Computed values

At the r²SCAN level, an N dangling bond (backed by three Al) near the interface of Al2O3 on Al0.25Ga0.75N(0001) (1.3 Å into the Al0.25Ga0.75N from interface 2, the N face, (000-1), of Al0.25Ga0.75N against Al2O3) (remark: one site in one model; the same calculation in HSE06 failed its lab check on Si and SiC) shows an energy of the +1/0 transition level relative to the valence-band edge of Al0.25Ga0.75N of 0.16 eV and an energy of the 0/-1 transition level relative to the valence-band edge of Al0.25Ga0.75N of 0.99 eV.
According to r²SCAN, an N vacancy near the interface of Si3N4 deposited on the polar faces of Al0.25Ga0.75N (4.0 Å into the amorphous Si3N4 from interface 2, the N face, (000-1), of Al0.25Ga0.75N against Si3N4, at a site bonded to 3 Si) (remark: one site in one model; a metastable level in HSE06; the same calculation in HSE06 missed its lab check) has an energy of the +2/+1 transition level relative to the valence-band edge of Al0.25Ga0.75N of 0.95 eV.